Compound & Space group & Case & Theory & Result & observed \\
\hline
α-elemental boron & - & at 10 GPa & HSE06@PBE & calculated minimum direct band gap 2.065 eV & B (amorphous): smallest direct gap = 1.38 eV (film, from spectral dependence of imaginary permittivity, optical constants) \\
CdCo$_{2}$Ge & Fm-3m, No. 225 & - & PBEsol & enthalpy of formation 0.16 eV/atom & - \\